First-principles data

Calculations on a metal-ferroelectric-metal stack of (001)-oriented P4mm KNbO<sub>3</sub> and Pd(001) electrodes at zero bias (17 cation planes thick, ending in KO, fcc Pd strained to fit the film, abrupt single-domain model) with r2SCAN+rVV10 (remark: not checked against measurements) yield an E<sub>z</sub> in the film (+z along the out-of-plane polarization) of -2.5 MV/cm.

With LDA on r2SCAN+rVV10 geometries, we obtain for a shorted capacitor of polar (Pca21) Hf0.5Zr0.5O2 (001) between Ti-ended TiN(111) electrodes (8 cation planes thick, ordered alloy, at -1% biaxial strain, rock-salt TiN strained to fit the film, abrupt single-domain model, polarization counted from cubic fluorite) (remark: not checked against measurements) an E<sub>z</sub> in the film (+z along the out-of-plane polarization) of -0.4 MV/cm.

Calculations on a shorted capacitor of wurtzite Al0.67Sc0.33N (0001) on Pt(111) and under Ti-ended TiN(111) (8 cation planes thick, ordered alloy with zigzag chains of the rarer cation, fcc Pt and rock-salt TiN strained to fit the film, abrupt single-domain model, polarized away from the top interface) with TASK on r2SCAN+rVV10 geometries (remark: not checked against measurements; the top electrode is strained by up to 5.6%) yield an E<sub>z</sub> in the film (+z along the out-of-plane polarization) of 10.2 MV/cm.

With RPBE on r2SCAN+rVV10 geometries, we obtain for a shorted BaTiO<sub>3</sub> FeCAP (P4mm phase, (001) orientation) with RuO<sub>2</sub>-terminated SrRuO<sub>3</sub>(001) on both sides (17 cation planes thick, ending in BaO, cubic perovskite SrRuO3 strained to fit the film, abrupt single-domain model, with Ca in place of all the outermost cations at its top interface, polarized away from the top interface) (remark: not checked against measurements; sensitive to spin; a band edge is near the Fermi level in r2SCAN+rVV10, so carriers may spill into the film) an E<sub>z</sub> in the film (+z along the out-of-plane polarization) of -2.3 MV/cm.

Calculations on a parallel-plate capacitor of wurtzite-type Al<sub>0.75</sub>Sc<sub>0.25</sub>N(0001) with both Mo(110) plates grounded (8-cation-layer monodomain film, minority cations ordered in zigzag chains, sharp interfaces, bcc Mo electrodes strained to the film lattice) with RPBE on r2SCAN+rVV10 geometries (remark: not checked against measurements; the electrode is strained by up to 6.3%) yield an E<sub>z</sub> in the film (+z along the out-of-plane polarization) of 4.3 MV/cm.

With r2SCAN+rVV10, we obtain for a shorted thin-film capacitor of wurtzite-structured AlN(0001) with N-terminated VN(111) as top and bottom electrodes (8 cation monolayers, single-domain state, abrupt contacts to rs-VN strained onto the film) (remark: not checked against measurements; the electrode is strained by up to 5.6%; an electrode reconstructed) an E<sub>z</sub> in the film (+z along the out-of-plane polarization) of 3.0 MV/cm.

With RPBE on r2SCAN+rVV10 geometries, we obtain for a ferroelectric Pca2_1 Hf<sub>0.5</sub>Zr<sub>0.5</sub>O<sub>2</sub>(001) film sandwiched between W(110) electrodes under short-circuit conditions (bcc W strained to fit an ordered-alloy film of 8 cation layers, sharp interfaces, single domain, P defined relative to cubic fluorite, top-electrode interface with 100% La substitution in the outermost cation layer and 1/2 O removed per substituent, poled toward the top electrode) (remark: not checked against measurements) an E<sub>z</sub> in the film (+z along the out-of-plane polarization) of 0.4 MV/cm.

With TASK on r2SCAN+rVV10 geometries, we obtain for a shorted thin-film capacitor of wurtzite-structured AlN(0001) with C-terminated TaC(111) as top and bottom electrodes (8 cation monolayers, single-domain state, abrupt contacts to rs-TaC strained onto the film) (remark: not checked against measurements) an E<sub>z</sub> in the film (+z along the out-of-plane polarization) of 10.7 MV/cm.